Computed values

We ran r2SCAN-D4/SMD//B3LYP-D4 on Ga–Sb bond cleavage in Ga(OH)2(H2O)-SbH2 (a cluster model of GaSb) by HF in aqueous solution (3 further explicit waters, etchant at 1 mol/L, a path on which the metal first binds the new group) (remark: this method missed its lab check; includes the metal's uptake of water; the metal may hold too few waters) and found that its ΔG(separated reactants → reactant complex) at 25 °C is -15.1 kJ/mol, its Gibbs energy of the first transition state relative to the separated reactants (Ga-F forms, Ga-O breaks and 3 H transfers, 25 °C) is 17.3 kJ/mol, its Gibbs energy change at 25 °C from the separated reactants to the first intermediate (bond uncleaved, metal bearing a new group other than water) is -35.8 kJ/mol, its Gibbs free energy of TS2 (Ga–Sb bond cleavage) relative to the separated reactants at 25 °C is 68.5 kJ/mol, its Gibbs energy of the second intermediate relative to the separated reactants (with the bond broken and a new group other than water on the metal, 25 °C) is 61.8 kJ/mol and its ΔG(separated reactants → H-transfer TS3) at 25 °C is 59.2 kJ/mol.
When Hf on In's site next to interstitial O in InGaZnO4 [P2/m] (Ga and Zn ordered in rows, charge +2, spin 1/2, on the In site with 6 O at a mean 2.19 Å, about Cs symmetry, nucleus: O with 1 O at 1.32 Å and 2 In at 2.26 to 2.27 Å, part of the defect, 1.32 Å from the atom with the most spin) is calculated with PBEsol on HSE06 geometries, the isotropic hyperfine parameter a for ¹⁷O is -14.5 MHz, the ¹⁷O dipolar hyperfine coupling T (A∥ = a_iso + 2T) is -59.1 MHz, the e²qQ/h for ¹⁷O is 13.9 MHz and the N↑ − N↓ in the atom's Voronoi cell is 0.338 electrons.
We ran r2SCAN+rVV10 on TaF5 adsorbed on the bare (111) facet of Ir (coverage 0.98 per nm², intact) (remark: this method missed its lab check; counts from the monomer, though the vapour can be largely dimers) and found that its electronic adsorption energy ΔE_ads, exothermic negative is -0.96 eV.
We ran ωB97M-V//PBE0-D3(BJ) on the gas-phase reaction [Sn(OtBu)2]2 → 2 Sn(OtBu)2 (remark: not checked against measurements) and found that its dissociation enthalpy ΔH at 298 K is 176.7 kJ/mol, its ΔG (298 K, 1 bar) is 111 kJ/mol, its ΔG (500 K, 1 bar) is 65 kJ/mol and its ΔG (700 K, 1 bar) is 19 kJ/mol.
When bis(ethylcyclopentadienyl)ruthenium adsorbed on a full inhibitor layer of hexamethyldisilazane (bound by SiMe3(NHSiMe3) + H* → SiC3H9* + SiC3H11N; 2.8 per nm²) on a-SiO2 (4.1 OH/nm²) (1.45 nm² cell) is calculated with ωB97M-V//r2SCAN+rVV10 (remark: not checked against measurements; one patch of a glass that a learned potential made; the slab has a lower form), the adsorption energy for molecular (undissociated) adsorption, negative if favourable is -0.75 eV.
We ran PBEsol on the tetragonal (P42/nmc) phase of Hf0.5Zr0.5O2 doped with Dy on 12.5% of cation sites, with 3.12% of the O sites vacant for charge compensation (stress-free, one quasi-random Hf14Zr14Dy4O62 cell) (remark: the same calculation in r2SCAN+rVV10 missed its lab check; the tetragonal cell is distorted, and is tetragonal only on average; nearer to cubic than to tetragonal) and found that its ΔE vs. Pca2_1 is -23.0 meV per formula unit.
We ran r2SCAN with HSE06 band edges on Rh_Ga in CuAu-I GaAlAs2 (an ordered alloy) (remark: such peaks were too low in GaN) and found that its luminescence band maximum for radiative capture of a hole by the defect with charge -1 is 0.81 eV.
When an O atom (bonded to 3 Ga; 3.69 Å from the defect) at an O vacancy holding one H (charge +1; as H on metal; the missing O was bonded to 3 Ga; nearest metals Ga at 1.8 Å, Ga at 2.0 Å, Ga at 2.3 Å, Ga at 3.1 Å and Ga at 3.2 Å) in non-crystalline Ga2O3 is calculated with LAK on r2SCAN geometries (remark: such values missed their lab check; a learned potential made the glass), the NQCC C_Q for ¹⁷O is 4.88 MHz.
When the gas-phase reaction ZrPh(OMe)3 → Zr(OMe)3 + Ph is calculated with CCSD(T)//PBE0-D3(BJ) (remark: not checked against measurements), the bond dissociation enthalpy at 298 K is 342.1 kJ/mol.
When the reaction CH3O* → HCHO* + H* on Si-terminated IrSi(011) (axes b < a < c) is calculated with RPBE//rev-vdW-DF2 (remark: not checked against measurements), the ΔE_rxn (species adsorbed separately) is 0.61 eV.
When PH3 adsorbed on the bare (0001) facet of Ti (coverage 0.84 per nm², reacted: split into P (on Ti) and 3 × H (on Ti), 3 P-H bonds opened) is calculated with r2SCAN+rVV10 (remark: the slab's magnetism is unchecked; the slab's magnetism is probably much exaggerated; some Bader basins are ill defined), the net Bader charge on the adsorbate's original atoms is -3.57 e.
When gaseous SF6 is calculated with PBE0-D3(BJ), the molecular dipole moment is 0.00 D, the HOMO eigenvalue is -12.38 eV, the calculated HOMO-LUMO energy gap is 11.00 eV, the ZPE is 55.7 kJ/mol, the standard entropy S° at 298 K is 292 J/(mol K) and the calculated harmonic wavenumber of the strongest IR absorption band is 952 1/cm.
When an In atom (bonded to 5 O; to 6 O without the defect; 3.88 Å from the defect) at an O vacancy holding two H (charge 0; as two H on metals; the missing O was bonded to 3 In and 1 Zn; nearest metals In at 1.9 Å, In at 2.5 Å, In at 2.5 Å, Zn at 2.6 Å and In at 3.6 Å) in amorphous oxide with a metal composition of In:Ga:Zn = 5:1:3 is calculated with r2SCAN (remark: such values missed their lab check, which had only other elements; a learned potential made the glass), the C_Q (e²qQ/h) of ¹¹⁵In is -323 MHz and the η (EFG) is 0.24.
When the aqueous cleavage of the Si-C bond of Si(OSiH3)3-CH3 (a cluster model of a low-k organosilicate) by NH2O⁻ (3 further explicit waters, etchant at 1 mol/L, associative path) is calculated with LC-ωPBE-D3(BJ)/SMD//B3LYP-D4 (remark: this method missed its lab check), the Gibbs free energy change from the separated reactants to the product complex at 25 °C is -83.1 kJ/mol.
When a Cl atom (bonded to Al and 2 Ru of the surface) of reacted HCl (split into Cl (on Al and Ru) and H (on Ru)) on bare RuAl(110) (coverage 1.00 per nm²) is calculated with r2SCAN on r2SCAN+rVV10 geometries (remark: other products may be lower), the ground-state Bader charge of Cl is -0.64 e, the Bader charge on Cl in the core-hole state, including the charge of the hole is -0.11 e and the change in adsorbate Bader electron population from the ground state to the core-hole state (overestimates electron transfer) is 0.48.
We ran transition-state theory on ωB97M-V//r2SCAN+rVV10 on the reaction CH3O3S* + H* → MeSO3H at a full inhibitor layer of methanesulfonic acid (bound by MeSO3H + OH* → CH3SO3* + H2O; 4.2 per nm²) on a-HfO2 (6.7 OH/nm²) (1.19 nm² cell) (remark: r2SCAN+rVV10 missed its lab check on layers' densities and losses; a higher saddle may lie on the way; one patch of a glass that a learned potential made) and found that its activation energy of the forward reaction from the local Arrhenius slope at 250 °C is 1.40 eV and its log10 of the forward reaction rate constant in s⁻¹, T = 250 °C is 0.6.
When the step in which adsorbed CH2CHC(O)CCHC and adsorbed O react to give adsorbed CHCHC(O)CCHC and adsorbed OH on Mo(110) is calculated with rev-vdW-DF2 (remark: not checked against measurements), the ΔE_rxn (species adsorbed separately) is 0.57 eV.
When the reaction H* + Cl* → HCl(g) (recombinative desorption) at the two atoms of one dimer (Si-H and Ge-Cl) on otherwise H-covered Si(001) with a (2×1) reconstruction (2.36 nm² cell) is calculated with RPBE//r2SCAN+rVV10 (remark: not checked against measurements), the ΔE to the non-interacting products (reaction energy) is 1.91 eV, the energy change of reaction up to the adsorbed products is 1.94 eV and the E_des of the gaseous product is -0.03 eV.
When boron-doped wurtzite AlN (16.7% of cation sites) with dopants filling consecutive basal planes in turn (stress-free, Al40B8N48 cell) is calculated with LDA, the static dielectric constant in the c-plane, strain-clamped is 8.90 and the static dielectric constant along c at fixed strain is 9.88.
We ran HSE06 on free-standing monolayer 2H-MoSe2 (remark: such values missed their lab check) and found that its valence-band-maximum energy with respect to the vacuum level is -5.72 eV.
When the reaction N-H* + MoF6 → N-MoF5* + HF (first ligand exchange) on β-Si3N4(0001), surface coverage 6.0 NH2 nm⁻² and 6.0 NH nm⁻² (1.50 nm² cell) is calculated with transition-state theory on RPBE//r2SCAN+rVV10 (remark: r2SCAN+rVV10 missed its lab check on barriers; a lower path may exist), the log₁₀ of the rate of crossing the barrier from the gas, per free site, in s⁻¹, at p = 1 Torr and T = 100 °C is -15.2, the log₁₀ of the rate of crossing the barrier from the gas, per free site, in s⁻¹, at p = 1 Torr and T = 200 °C is -11.9, the log₁₀ of the rate of crossing the barrier from the gas, per free site, in s⁻¹, at p = 1 Torr and T = 300 °C is -9.7 and the log₁₀ of the rate of crossing the barrier from the gas, per free site, in s⁻¹, at p = 1 Torr and T = 400 °C is -8.1.
When the Si_Al-V_Al associate in α-aluminium oxide [R-3c, rhombohedral] (charge +1, spin 3/2, about C3 symmetry, nucleus: Si with 6 O at 1.77 to 1.87 Å, part of the defect, 3.8 Å from the atom with the most spin) is calculated with PBEsol on HSE06 geometries (remark: the ground state is unsure; the isotropic part lacks core polarization), the ²⁹Si Fermi contact term is 1.89 MHz and the b(²⁹Si) (A∥ = a + 2b) is -0.13 MHz.
We ran r2SCAN+rVV10 on one Ar atom in glassy Al3O3N (at one cell's bottleneck, in a ring of 5 Al, 1 N and 4 O atoms, centred 1.76 Å from the nearest atom of the undisturbed glass, closest contact Ar to O 2.42 Å, at the transition state) (remark: a learned potential made the glass; bonds of the glass change) and found that its guest harm. vib. freq. (highest, glass fixed) is 350 1/cm and its 2nd highest harmonic vibrational wavenumber of the guest in the rigid glass is 300 1/cm.
We ran harmonic transition-state theory on r2SCAN+rVV10//rev-vdW-DF2 on the dissociation of RuO(hfac)* into RuO* and hfac* on Ru(0001) (hfac: hexafluoroacetylacetonate) (remark: the same calculation in rev-vdW-DF2 missed its lab check on barriers) and found that its log₁₀ of the forward rate constant kf (s⁻¹) at 200 °C is 4.2, its log₁₀ of the forward rate constant kf (s⁻¹) at 300 °C is 5.7, its log₁₀ of the forward rate constant kf (s⁻¹) at 400 °C is 6.8 and its 300 °C reverse rate constant per site at unit coverages, log10(k/s⁻¹) is 6.6.
When the reaction O-[C3H9Si]* + MoCl5 → O-MoCl4* + [C3H9Si]Cl at a full inhibitor layer of (dimethylamino)trimethylsilane (bound by SiMe3(NMe2) + H* → SiC3H9* + C2H7N; 2.5 per nm²) on amorphous Si2N2O with 1.7 NH2, 3.4 OH and 3.4 NH per nm² (1.18 nm² cell, gas at 10 Pa) is calculated with transition-state theory on rev-vdW-DF2//r2SCAN+rVV10 (remark: not checked against measurements; from a constrained structure, not a true saddle; its edge-sharing tetrahedra may be unusually reactive; one patch of a glass that a learned potential made; the slab has a lower form; with estimated vibrations), the lg(k/s⁻¹) for the reaction starting from the adsorbed state, 400 °C is -5.0.
We ran PBEsol + Boltzmann transport with a constant mean free path on LaPdPb [P-62m] (r2SCAN structure) (remark: not checked against measurements) and found that its three-axis-averaged transverse orbital Δρ/ρ(0) at Bℓ = 100 T nm (ℓ the mean free path) is 1.0 %, its three-axis-averaged transverse orbital Δρ/ρ(0) at Bℓ = 1000 T nm (ℓ the mean free path) is 48 %, its orbital magnetoresistance with field parallel to current (average of three axes, B times mean free path = 100 T nm) is 0.16 % and its orbital magnetoresistance with field parallel to current (average of three axes, B times mean free path = 1000 T nm) is 2.9 %.
We ran transition-state theory on optB88-vdW//r2SCAN+rVV10 on trimethylgallium adsorbed on bare TiN(100) (1.16 nm² cell) (remark: not checked against measurements) and found that its Arrhenius E_des for intact molecular desorption at 250 °C is 1.23 eV, its log10 k_des (k_des in s⁻¹) for desorption of the intact molecule at 150 °C is 4.2, its log10 k_des (k_des in s⁻¹) for desorption of the intact molecule at 250 °C is 7.1, its log10 k_des (k_des in s⁻¹) for desorption of the intact molecule at 350 °C is 8.9 and its log10 k_des (k_des in s⁻¹) for desorption of the intact molecule at 450 °C is 10.3.
We ran ωB97M-V//ωB97X-D3(BJ) on the gas-phase dissociative electron attachment e⁻ + ZnEt(iBu) → Zn(iBu) + C2H5⁻ (remark: not checked against measurements) and found that its 0 K thermochemical limit for the reaction is 3.09 eV.
We ran PBEsol on the Σ29 (423)[11-2] symmetric tilt grain boundary in CsCl-type NiAl (remark: not checked against measurements) and found that its grain boundary energy is 1.160 J m⁻².
When Lu6MoSb2 [P-62m] (r2SCAN structure) is calculated with HSE06 (remark: without dispersion, so weakly bound layers or chains may lie too far apart), the average carrier speed at the Fermi level is 2.87 ×10⁵ m/s.
We ran r2SCAN with HSE06 band edges + a hydrogenic model with r2SCAN's band mass on Cu_i in cubic zinc(II) selenide (in the growth that favours it most, with chemical potentials relative to the elements of 0 eV for Cu) (remark: a lower state may be missing; not checked against measurements) and found that its defect formation energy ΔHD,q (q = 0, EF = EV) is 2.52 eV.
When the reaction Nb(N(CH3)2)2* → Nb(N(CH3)2)* + N(CH3)2* on Si-terminated NbSi2(10-12) is calculated with optB88-vdW//rev-vdW-DF2 (remark: this method puts whole depositions too far uphill), the ΔE_rxn (species adsorbed separately) is -0.18 eV.